Crystal, Symmetry, Case, Functional, Remark, Result
Nb2WSi3C6, P3m1, -, DFT-PBEsol, -, DOS within ~0.4 eV of EF 0.389 states/eV per atom
rhombohedral PbGe3Te4, "R3m, #160", -, WC, -, theoretical Eg 0.47 eV
cubic Ni2NbSi, "Fm-3m, #225", -, DFT (LDA), -, volume per atom 12.1 Å3/atom
rhombohedral Sn3NO4F3, "R3, #146", -, SevenNet-l3i5 (machine-learned potential), -, volume per atom 18.6 Å3/atom
rhombohedral TaNi2LuO6, "R3, #146", -, TASK, -, largest atomic spin magnetic moment 1.639 μ_B
cubic Co4IrZr, "F-43m, #216", "+1.5% uniaxial strain along [001], other dimensions held", DFT-PBEsol, -, mean NN distance 2.488 Å; smallest first-neighbour distance of iridium 2.773 Å; largest Ir–ligand distance in the first coordination shell 2.910 Å
cubic Sn3InNi2, "Pn-3m, #224", -, DFT-r2SCAN, -, formation energy per atom -0.17 eV per atom
monoclinic Ni3CoTi4Si4, "Pm, #6", -1.5% uniaxial strain along [010], PET-OMat-S (machine-learned potential), -, strain energy per atom 1.283 meV per atom; uniaxial stress σ (positive in tension) -2.131 GPa
tetragonal lead iron tantalate (Pb2FeTaO6), "P4/mmm, #123", "-3.6% biaxial strain in the (110) plane, other dimensions held", DFT-PBEsol, not the ground state; doubtful, strain energy per atom 31.96 meV per atom; average of the two in-plane principal stresses (tension taken as positive) -12.44 GPa
monoclinic Hf2Zr2S7Se, "Cm, #8", at 4 GPa, CAM-B3LYP, -, theoretical smallest valence-to-conduction band gap at the same k-point 3.456 eV
Zr2PdMn3Al2, P3m1, +1.6% biaxial strain in the (10-10) plane, DFT-PBEsol, -, theoretical Eg 0.00 eV
triclinic C6H2B2Cl2O4, "P-1, #2", at 4 GPa, DFT (LDA), -, theoretical smallest valence-to-conduction band gap at the same k-point 3.170 eV